Simulation summary

Calculations on the etch step PF3(g) → F (on 1 Sn) + PF2 (on 1 O and 1 Sn) (PF3 breaking its P-F bond) on pristine (110) facet of rutile-phase SnO2 (1.29 nm² slab model) with r2SCAN+rVV10 (remark: sensitive to the slab's thickness) yield a fluorine–phosphorus separation in the transition state for the bond that breaks of 2.16 angstrom.